- B1 MgO, technetium replacing magnesium, charge +1, spin 1, about D4h symmetry, nucleus: Mg with 6 O at 2.07 to 2.14 Å, 3.02 Å from the atom with the most spin, mean of 8 alike: PBEsol on HSE06 geometries (remark: the isotropic part lacks core polarization) A_iso(²⁵Mg) -0.97 MHz, ²⁵Mg axial hyperfine parameter b (A∥ = a + 2b) -0.17 MHz
- wurtzite AlN (P63mc), Hf on Al's site next to Mg on Al's site, charge +1, spin 1/2, about Cs symmetry, nucleus: Mg with 4 N at 1.99 to 2.18 Å, part of the defect, 2.18 Å from the atom with the most spin: HSE (remark: the isotropic part lacks core polarization) A_iso(²⁵Mg) 7.78 MHz, ²⁵Mg axial hyperfine parameter b (A∥ = a + 2b) -2.21 MHz